DFT results

compound	symmetry	system	functional	result	measured
platinum	-	+1.5% biaxial strain parallel to (001)	DFT-PBEsol	density of electronic states g(E) within roughly 0.2 eV on either side of the Fermi level 1.789 states/eV per atom; mean magnitude of the group velocity on the Fermi surface 4.238 10⁵ m/s; directionally averaged bare plasma frequency 8.826 eV; free-carrier plasma energy in the ab plane 8.810 eV; c-axis Drude plasma frequency 8.857 eV; direction-averaged ρλ 3.507 10⁻¹⁶ Ω m²	unstrained Pt (Fm-3m): plasma energy 6.6 eV (300 K, infrared Drude fit); unstrained Pt (fcc, Fm-3m): plasma energy 5.15 eV (optical)
zinc gallium selenide	I$\bar{4}$, no. 82	constrained to the ZnIn$_2$Se$_4$ lattice	DFT-PBEsol	computed E$_g$^dir 1.133 eV	unstrained ZnGa2Se4 (defect chalcopyrite, I-4): band gap 2.2 eV (298 K, approximate)
AlCu$_2$Ru	F$\bar{4}$3m, no. 216	-	DFT-r2SCAN	mean magnitude of the group velocity on the Fermi surface 5.424 10⁵ m/s	-
C$_2$TaTi	P$\bar{6}$m2, no. 187	-	r²SCAN+SOC	density of electronic states g(E) within roughly 0.2 eV on either side of the Fermi level 0.273 states/eV per atom; mean magnitude of the group velocity on the Fermi surface 6.273 10⁵ m/s	-
half-Heusler NiSbSc	-	uniaxial [001] strain of +1.2%	PET-OMat-S+D3(BJ) (machine-learned potential)	mean atomic volume 18.4 Å³/atom	-
cadmium telluride	-	-	DFT-PBE	harmonic mean of the directional hole effective masses 0.133 m_0	hole mass 0.72 m_e
MoRu3	P-6m2	-	PET-MAD-S 1.6 (machine-learned potential)	mean atomic volume 14.0 Å³/atom	-
hcp hafnium	-	+4.5% [1$\bar{1}$00]/[11$\bar{2}$0] shear strain	DFT-PBEsol	softest optical mode frequency at q = 0 (negative if unstable) 75.91 cm⁻¹; dimensionless electron–phonon coupling λ$_{el}$-ph 0.500; mean free path of electrons at 300 K 4.300 nm	unstrained Hf (P63/mmc): electron–phonon coupling constant 0.34 (by McMillan's formula)